m-hafnium(IV) oxide, vacancy-vacancy pair (v_{O}–v_{O}), 0 charge state, on the oxygen site with 4 hafnium neighbors between 2.14 and 2.25 Å by r2SCAN (remark: such values missed their lab check, which had only other elements; the frozen core may make Hf's shifts 10 to 20% too large) => initial-state Hf 4f binding-energy shift from the perfect crystal (mean over 2 atoms 1.7 Å from the defect's centre) -0.41 eV, initial-state Hf 4f binding-energy shift from the perfect crystal (mean over 2 atoms 2.9 Å from the defect's centre) -0.31 eV, initial-state Hf 4f binding-energy shift from the perfect crystal (mean over 2 atoms 3.3 Å from the defect's centre) -0.10 eV